First-principles data

HSE06 on r²SCAN geometries gives an O atom (bonded to 1 In and 2 Ga; 3.15 Å from the defect) at an O vacancy holding two H (charge 0; as two H on metals; the missing O was bonded to 1 In and 2 Ga; nearest metals Ga at 1.9 Å, In at 2.4 Å, In at 3.1 Å, Ga at 3.3 Å and Ga at 3.4 Å) in amorphous ternary oxide containing indium and gallium in a mole ratio of 1 to 2 (remark: such values missed their lab check; a learned potential made the glass; includes a lasting rearrangement of the glass) a ¹⁷O quadrupole coupling constant (C_Q) of -4.65 MHz.
ωB97M-V//ωB97X-D3(BJ) gives the gas-phase reaction e + Zr(OH) → Zr⁺ + OH + 2e (remark: not checked against measurements; an atom's spin-orbit lowering may be too small) a thermodynamic threshold energy at 0 K of 11.74 eV.
r²SCAN+rVV10 gives one H2O molecule in organosilicate glass (SiCOH) with one methyl group to three Si (modelled as Si30C10O55H30) (at one cell's bottleneck, in a ring of 13 Si and 13 O atoms, centred 1.35 Å from the nearest atom of the undisturbed glass, closest contact H to O 1.80 Å, at the transition state) (remark: the glass is a bond-switching model; one of the path's saddles is unconfirmed, so the barrier may be too low; a lower path may be missing) a maximum guest harmonic frequency in the frozen-host approximation of 3800 cm-1, a 2nd highest harmonic frequency of the guest (host atoms fixed) of 3690 cm-1, an ω_harm of the guest (3rd highest mode, fixed host) of 1640 cm-1, a harmonic vibrational frequency of the guest's 4th highest mode with the glass atoms frozen of 580 cm-1, a harmonic vibrational frequency of the guest's 5th highest mode with the glass atoms frozen of 380 cm-1 and a harmonic vibrational frequency of the guest's 6th highest mode with the glass atoms frozen of 240 cm-1.
LAK + defect scattering theory gives a Si_i center in trigonal Ni2Al3 [P-3m1] (remark: not checked against measurements) a Δρ0,avg/c in the dilute limit of 11.7 μΩ cm per at.%.
harmonic transition-state theory on rev-vdW-DF2 predicts that SiI* → I* + Si* on Ni/Si-terminated NiSi(111) (remark: this method missed its lab check on barriers) has a lg(k_fwd/s⁻¹) at 200 °C of 9.0, a lg(k_fwd/s⁻¹) at 300 °C of 9.6, a lg(k_fwd/s⁻¹) at 400 °C of 10.0 and a log10 of the site-normalized backward rate constant in s⁻¹ at unit coverages, 300 °C of 6.3.
harmonic transition-state theory on optB88-vdW//rev-vdW-DF2 predicts that the surface reaction MoO2(NH)Br2(ads) + H(ads) → MoO2(NH)Br(ads) + HBr(ads) on Mo/N-terminated β-Mo2N(001) (remark: the same calculation in rev-vdW-DF2 missed its lab check on barriers; the program warned about an electronic state; close to its periodic image, so may depend on the cell's size; only an estimate, as no saddle converged) has a log10 of the site-normalized backward rate constant in s⁻¹ at unit coverages, 300 °C of 7.1.
HSE06 on r²SCAN+rVV10 geometries gives a slab model of the tetragonal Hf0.5Zr0.5O2 (001) surface (P42/nmc, free-standing, 6 cation layers) (cations ordered in alternating Hf and Zr planes, 1 HF added to each face of the 26 Å² surface cell, Miller indices for a 3.6 × 3.6 × 5.2 Å cell) (remark: not checked against measurements; the film left that phase as it relaxed, and what it became depends on the search; sensitive to the arrangement of H; the k-mesh can miss a band edge) a mean ionization potential (IP) of the top and bottom surfaces of 8.76 eV, a χ (mean of both faces) of 3.04 eV and a theoretical energy gap (counting any surface states) of 5.73 eV.
transition-state theory on r²SCAN+rVV10 predicts that the reaction SiHCl3(g) → SiHCl2* + Cl* (dissociative adsorption; SiHCl2 goes to the Ge atom and Cl to the Si atom) at the two atoms of one dimer (bare Si and bare Ge) on Si0.5Ge0.5(001) 2×1 surface with spectator H adatoms away from the reaction site, its in-plane lattice fixed to that of Si (−2.0% strain) (in-plane supercell area 2.36 nm²) (remark: this method missed its lab check on barriers; a barrierless path may exist; one random arrangement of the alloy) has a lg(r/s⁻¹) per free surface site, gas → TS, 1 Torr, 400 °C of 1.4, a lg(r/s⁻¹) per free surface site, gas → TS, 1 Torr, 600 °C of 1.4, a lg(r/s⁻¹) per free surface site, gas → TS, 1 Torr, 800 °C of 1.4, a lg(r/s⁻¹) per free surface site, gas → TS, 1 Torr, 1000 °C of 1.5, a log10 of the rate coefficient in s⁻¹ for crossing the barrier out of the adsorbed state at 400 °C of 9.7 and a log10 of the rate coefficient in s⁻¹ for crossing the barrier out of the adsorbed state at 600 °C of 10.1.
HSE06 predicts that V_O near the interface of m-HfO2 (001) over amorphous SiO2 (0.5 Å into the monoclinic HfO2 from interface 2, at a site bonded to 2 Hf + 1 Si) (remark: one site in one model; one charge is only metastable; this method missed its lab check) has a trap energy above the monoclinic HfO2 valence band, -1/-2 transition of 5.74 eV, a depth of the (-1/-2) transition level below the m-HfO2 conduction-band edge of -0.06 eV, a Fermi level above the amorphous SiO2 VBM at which charge states -1 and -2 have equal formation energy of 6.35 eV and a separation between the amorphous SiO2 conduction-band edge and the -1/-2 trap level, EC − Et of 1.12 eV.
B2GP-PLYP-D3(BJ)//ωB97X-D3(BJ) predicts that the gas-phase dissociative ionization e⁻ + CrBr3 → CrBr2⁺ + Br + 2 e⁻ (remark: not checked against measurements; spin-contaminated) has a thermodynamic threshold energy at 0 K of 11.58 eV.
r²SCAN gives Sb on Ta's site in amorphous Ta2N (mean over sites) (remark: a learned potential made the glass) a net Bader charge of Sb of -0.43 e, a Bader volume of Sb of 22.0 Å³, a magnetic moment of the antimony atom, m(Sb) of 0.0 μ_B and a shortest Sb–X distance (X = any atom) of 2.56 angstrom.
transition-state theory on rev-vdW-DF2//r²SCAN+rVV10 gives the reaction HfCp2Cl2 → Hf(C5H5)2Cl* + Cl* (HfCp2Cl2 = dichlorobis(cyclopentadienyl)hafnium) on clean copper (111) surface (0.88 nm² surface unit cell, gas-phase pressure of 10 Pa) (remark: this method missed its lab check on sticking probabilities; the product can fall back, so it assumes a further step that takes 1 s) a log10(r_net / s⁻¹) per site at 150 °C, competing reactions neglected of -9.5, a log10(r_net / s⁻¹) per site at 250 °C, competing reactions neglected of -10.2, a log10(r_net / s⁻¹) per site at 350 °C, competing reactions neglected of -10.7 and a log10(r_net / s⁻¹) per site at 450 °C, competing reactions neglected of -11.0.